We ran DFT-LDA on AgAl [Pm] (under +1.5% of biaxial strain in the (001) plane) (remark: doubtful: the k-mesh, or the interpolation on it, may be too coarse) and found that its N(E) within ~0.4 eV of EF is 0.323 states/eV per atom.
When LaScTa2O8 [Cm] is calculated with DFT (PBE), the a is 15.25 angstrom, the length of lattice vector b is 3.923 angstrom and the lattice constant c is 5.594 angstrom.
We ran PBE+D3 on the (100) surface of tetragonal SnSiO4 [P-42_1m] (11.3 Å slab) and found that its electron affinity is 5.72 eV.
We ran DFT (PBE) on the (110) surface of HfTiSi4 [F222] (6.3 Å film) (remark: doubtful) and found that its WF is 4.00 eV.
We ran DFT (PBE) on Ga substituting for Ge (4-fold site) in CaBe2Ge2 [P4/nmm] (25% Ga) and found that its a is 3.983 angstrom, its lattice constant c is 10.03 angstrom, its average of the 4 shortest interatomic distances from the doping site is 2.426 angstrom and its atomic volume change ΔΩ/Ω0 is -0.878 %.
We ran PBE0@PBE on the (10-10) surface of zincite (ZnO) (11.4 Å slab) and found that its calculated energy band gap is 3.21 eV. In the lab, bulk ZnO (P63mc) shows a band gap of 3.2 eV (300 K).
We ran DFT (PBEsol) on the (11-20) surface of O3-NaRhO2 (7.8 Å slab) and found that its average nearest-neighbor distance is 2.089 angstrom, its film thickness (nucleus to nucleus) is 6.531 angstrom and its minimum interatomic distance is 1.968 angstrom.
When a substitutional manganese impurity in fcc Cu (on 1 of 27 sublattice sites) is calculated with DFT (PBEsol), the a is 3.581 angstrom, the average of the 12 shortest interatomic distances from the doping site is 2.541 angstrom and the atomic volume change ΔΩ/Ω0 is 0.821 %.
We ran r2SCAN+rVV10 on rhombohedral CrVO3 [R3c] (remark: not the ground state) and found that its largest single-site spin moment (m_max) is 2.958 μB.
We ran DFT (PBEsol) on a neutral interstitial oxygen atom in cubic Zr3Cu2Zn [Fd-3m] (supercell of 24 atoms) and found that its maximum atomic displacement in the host lattice is 0.037 angstrom.
When orthorhombic MgZn2O3 [Imm2] is calculated with MACE-MPA-0+D3(BJ) (machine-learned potential), the cell volume per atom is 12.0 Å3/atom.
We ran r2SCAN+D3(BJ) on a scandium-for-molybdenum substitution (site 2 of 4) in trigonal Mo4S3Se5 [P3m1] (on 1 of 12 sublattice sites) and found that its a is 3.291 angstrom, its lattice constant c is 25.30 angstrom, its average of the 6 shortest interatomic distances from the doping site is 2.585 angstrom and its atomic volume change ΔΩ/Ω0 is 1.561 %.
We ran DFT (PBEsol) on Ta2Nb4N3 [C2/m] and found that its N(E) within ~0.4 eV of EF is 0.401 states/eV per atom and its ΔH_mix relative to Nb2N (P-31m) and Ta2N (P-31m) is -4.140 meV per atom.
We ran r2SCAN+rVV10 on a neutral Ga vacancy (site 4 of 4) in Ga4TeSe3 [P3m1] (32-atom cell) (remark: doubtful) and found that its M_tot per cell is 0.433 μB and its largest single-site spin moment (m_max) is 0.065 μB.
When a bromine-for-selenium substitution in a sheet of NbSSe (25% Br substitution) is calculated with DFT (PBEsol), the N(E) within ~0.4 eV of EF is 0.531 states/eV per atom.
When monoclinic Ga3Al2AsSb4 [Cm] is calculated with r2SCAN+rVV10 (remark: doubtful: it includes the strain energy of another functional's geometry), the formation energy from the elements is -0.25 eV/atom.